{"compound": "rhombohedral RaSnF6(11-20) surface", "space_group": "R-3, #148", "system": "11.3 Å thin film", "method": "TASK", "calculated VBM–CBM gap [eV]": 7.56}
{"compound": "BaCrS2", "space_group": "P4/nmm", "system": "(100) surface, 11.4 Å film", "method": "r²SCAN+rVV10", "surface energy σ [J/m^2]": 0.78}
{"compound": "LaYOs4", "space_group": "F-43m", "system": "neutral Y vacancy, 48-atom cell, from the pure elements", "method": "PBEsol", "formation enthalpy [eV]": 4.44}
{"compound": "cubic TaMnCo2(110) surface", "space_group": "Fm-3m, #225", "system": "6.2 Å thin film", "method": "HISS", "magnetic moment per atom [μB/atom]": 1.51}